Calculated properties

Compound & Symmetry & Case & Method & Remark & Result \\
\hline
CH$_3$CH(CH$_3$)OH* decomposition to CH$_3$C(CH$_3$)OH* + H* over Mo(110) in the presence of coadsorbed ethylcyclopentadienyl (EtCp) at 2.3 nm⁻² & - & in-plane cell area 1.75 nm² & harmonic transition-state theory on rev-vdW-DF2 & this method missed its lab check on clean surfaces' barriers; may be too fast, as any rise to the separated fragments isn't counted & log10(k$_1$/s⁻¹), forward step, T = 200 °C 0.8; log10(k$_1$/s⁻¹), forward step, T = 300 °C 2.9; log10(k$_1$/s⁻¹), forward step, T = 400 °C 4.3; log₁₀ of the reaction probability per gas-surface collision at 300 °C, without blocking by the layer -9.6 \\
α-Al2O3 & R-3c & Ni on Al's site, charge -1, spin 1, about C3 symmetry, nucleus: Al with 6 O at 1.89 to 1.94 Å, 2.62 Å from the atom with the most spin & HSE06 & the isotropic part lacks core polarization & ²⁷Al Fermi contact coupling A$_{iso}$ -1.45 MHz; b(²⁷Al) = (A$_∥$ − A$_{iso}$)/2 0.99 MHz \\
bare Ir(111) surface & - & ordered monolayer of the thiol C6HF5S (R-SH → RS* + ½ H2, R = pentafluorophenyl), coverage 3.14 molecules nm⁻², 2 per surface cell & rev-vdW-DF2 & a ring has leant over, and binds through its carbons & average number of bonds to the surface 4.5 per molecule; mean bond length between adsorbate C and surface Ir 2.14 Å; mean bond length between adsorbate S and surface Ir 2.48 Å \\
O$_2$ adsorbed on low-cristobalite SiO$_2$(101) with a surface Si–H density of 4.9 nm⁻² & - & 0.61 intact molecules per nm² & RPBE-D3//r2SCAN+rVV10 & not checked against measurements; at best metastable, as a reacted form is lower in r2SCAN+rVV10 & energy of adsorption, negative when adsorption is favorable -0.10 eV \\
SnS-type Janus monolayer SnSiS$_2$ having Si–S atoms on the top face and Sn–S atoms on the bottom face & - & lowest-energy configuration from a 2 × 2 cell search at the polar-phase lattice constants, P1 & r2SCAN+rVV10 & not checked against measurements; the gap closes away from the polar form, so it's sensitive to the k-mesh; only roughly relaxed, and may have returned to the polar or another known form & energy difference ΔE relative to the polar phase -169.00 meV per 4-atom cell \\
the gas-phase dissociative ionization e⁻ + Sb(SiMe3)Cl2 → SbCl2⁺ + SiMe3 + 2 e⁻ & - & - & CCSD(T)//ωB97X-D3(BJ) & not checked against measurements & 0 K thermochemical threshold energy 10.82 eV \\
CdI2-type HfS$_2$ & - & Ag interstitial defect (Ag$_\text{i}$), atoms exchanged with reservoirs of the pure elements & HSE06 & a lower state may be missing; not checked against measurements & defect formation enthalpy with the Fermi energy at midgap 0.08 eV; thermodynamically stable charge state at E$_F$ = E$_{VBM}$ + E$_g$/2 1 e; energy of formation for net charge +1 with the electron chemical potential at the VBM -0.85 eV \\
shorted PbZr$_{0.5}$Ti$_{0.5}$O$_3$-based FeCAP (P4mm phase, (001) orientation) with V(001) electrodes & - & 16 cation planes thick, ending in (Zr,Ti)O2 below and PbO above, ordered alloy, bcc V strained to fit the film, single domain, polarized toward the top interface, planes counted from the interface that the polarization points away from & r2SCAN+rVV10 & not checked against measurements; the electrode is strained by up to 5.3% & mean net Bader charge on the cations of cation layer 1 2.32 e; mean net Bader charge on the cations of cation layer 2 1.39 e; mean net Bader charge on the cations of cation layer 3 2.45 e; mean net Bader charge on the cations of cation layer 4 1.40 e; mean net Bader charge on the cations of cation layer 5 2.45 e; mean net Bader charge on the cations of cation layer 6 1.40 e \\
Si(100)-(2×1), with one H on each dimer atom & - & etch step H(g) → H (on the site's neighbour Si), with the surface's Si-Si parted (the first reaction of H• near the Si-Si back bond of (*Si)2(*SiH)SiH; biaxially strained by -2%), 1.14 nm² cell & r2SCAN+rVV10 & not checked against measurements & energy of reaction (infinitely separated reactants to product) -1.00 eV \\
Ru(0001)-p(2×2)-O (θ = 1/4, hcp sites) & - & Si atom (bonded to 4 I, and to O of the surface) of intact adsorbed SiI4, coverage = 0.99/nm2 & RPBE ΔSCF on r2SCAN+rVV10 geometries & not checked against measurements; at best metastable, as a reacted form is lower & work-function-corrected Si 2p3/2 binding energy shift vs. Si with 4 bonded I neighbours in SiI$_4$ vapour (Φ of the adsorbate-free surface added) -2.27 eV \\
($\bar{1}$11) face of monoclinic-phase HfO$_2$ hydroxylated to 2.3 terminal and 2.3 bridging OH nm⁻² with 2.3 coadsorbed H$_2$O nm⁻² & - & surface O atom (bonded to 2 H and Hf; donating an H bond to Cl; 0.2 Å above the adsorbate-free surface's top heavy atom) beside reacted HCl (split into Cl (on Hf) and H (on O)), coverage = 0.76/nm2 & PBEsol ΔSCF on r2SCAN+rVV10 geometries & its lab check passed, but had no case like this; other products may be lower & BE(O 1s) relative to E$_{vac}$ of the surface prior to adsorption (single-line experimental calibration) 538.44 eV; O 1s binding energy shift relative to the substrate peak 3.56 eV \\
entrance-channel complex of the gas-phase Rh(OH)$_2$F$_4$ + H$_2$O → Rh(OH)$_3$F$_3$ + HF protolysis & - & quartet electronic state & ωB97X-D3(BJ) & - & H–F distance (bond formed in the reaction) 1.64 Å; H-F Mayer bond order (bond formed by the reaction) 0.10 \\